formula & space group & system & functional & computed band gap [eV] & measured \\
\hline
Ce$_6$Si$_4$S$_{17}$ & P-1 & geometry optimized with r2SCAN & HISS & 4.0 & band gap 2.56 eV (triclinic) \\